DFT results

one-shot HSE06 on r2SCAN+rVV10 orbitals and geometries run on free-standing (100) slab of polar orthorhombic (Pca21) ZrO₂ with 6 cation layers, polarization along c, HCl adsorbed on both sides, 1 per side per 26 Å² surface cell (remark: not checked against measurements; sensitive to the arrangement of H; the k-mesh can miss a band edge) finished: electron affinity measured from the bulk EC to the mean of the two surface vacuum levels = 3.58 eV